Computed values

Formula; Symmetry; Case; Functional; Electron affinity χ [eV]
triclinic Zn3Sb2 (100); P-1, no. 2; t_film = 4.2 Å; HSE06; 3.29